Simulation summary

With DFT-HSE06, we obtain for rhombohedral BaAlGaB2O7 (space group #146) (uniaxial strain ∥ [11-20]: +2.4%) a calculated minimum direct band gap of 6.108 eV.
With DFT-HSE06, we obtain for K2NiF4-type Ca2SiO4 (+1.5% shear deformation between [001] and [100]) a calculated minimum direct band gap of 6.951 eV, an E_strained − E_unstrained of 0.829 meV per atom and a tangential stress of 1.676 GPa.
With WC, we obtain for Ba2InO3F (space group P4/nmm) a calculated minimum direct band gap of 2.732 eV.
With TASK, we obtain for Sr2AuBiO6 (space group C2/m) (+1.6% biaxial strain in the (010) plane, other dimensions held) a calculated minimum direct band gap of 1.940 eV.
With DD-RSH-CAM, we obtain for tetragonal NaAgCdGeSe4 (space group #82) (uniaxial strain ∥ [100]: +0.5%) a calculated minimum direct band gap of 2.332 eV.
With DFT-r2SCAN, we obtain for Mg2AgInS4 (space group I-42m) a calculated minimum direct band gap of 2.220 eV.
Calculations on monoclinic SrCaZnS3 (space group #15) with rev-vdW-DF2 yield a calculated minimum direct band gap of 2.009 eV.
With DFT-HSE06, we obtain for trigonal LiYAg2P2 (space group #164) a calculated minimum direct band gap of 1.452 eV.
Calculations on trigonal Ca3Se2Te (space group #164) (at p = 2 GPa) with DD-PBE0 yield a calculated minimum direct band gap of 3.264 eV.
Calculations on Cs4SSe (space group R-3m) with DFT-HSE06 yield a calculated minimum direct band gap of 3.182 eV.
Calculations on rhombohedral CaHgBr2 (space group #166) with evGW0@r²SCAN yield a calculated minimum direct band gap of 6.745 eV.
With HSE06+D3, we obtain for 2H-WS2 (space group #194) (+2.25% shear deformation between [0001] and [1-100]) a calculated minimum direct band gap of 2.324 eV, an E_strained − E_unstrained of 0.342 meV per atom and a tangential stress of 0.258 GPa. Experiment gives unstrained WS2 (P63/mmc) a smallest direct gap of 1.98 eV (300 K, A exciton transition energy, exciton binding not added).
Calculations on La2Zn2PSbO2 (space group P4mm) (+3% uniaxial strain along [100], other dimensions held) with DFT-HSE06 yield a calculated minimum direct band gap of 0.623 eV.
Calculations on tetragonal SnGe2Si5 (space group #111) (uniaxial strain ∥ [001]: +1%) with r²SCAN0 yield a calculated minimum direct band gap of 1.466 eV.
Calculations on cubic Li2O (space group #225) ((110) plane strained biaxially by +2.4%, remaining dimensions unchanged) with r²SCANh yield a calculated minimum direct band gap of 6.628 eV.
With DFT-HSE06, we obtain for monoclinic CaPbCdO2Cl2 (space group #8) a calculated minimum direct band gap of 4.135 eV.
With DFT-PBEsol, we obtain for NaLi3B2F10 (space group C2/m) a calculated minimum direct band gap of 7.421 eV.
With DFT-r2SCAN, we obtain for hexagonal SiSn (space group #187) ((0001) in-plane biaxial strain of +1%) a calculated minimum direct band gap of 0.256 eV.
With DFT-PBEsol, we obtain for rhombohedral Ba4N2HI (space group #166) (uniaxial strain ∥ [0001]: +2.25%, transverse dimensions constant) a calculated minimum direct band gap of 1.157 eV.
Calculations on rhombohedral CdPbBr6 (space group #148) with DD-r²SCANH yield a calculated minimum direct band gap of 1.220 eV.
With DFT-r2SCAN, we obtain for trigonal NaInSe2 (space group #164) a calculated minimum direct band gap of 1.790 eV.
Calculations on hexagonal SnCN2 (space group #194) with DFT-HSE06 (remark: doubtful) yield a calculated minimum direct band gap of 2.221 eV.
With DFT-HSE06, we obtain for tetragonal MgZnSe2 (space group #115) a calculated minimum direct band gap of 2.923 eV.
With DFT-PBEsol, we obtain for monoclinic CdZn2SeTe2 (space group #3) a calculated minimum direct band gap of 0.344 eV.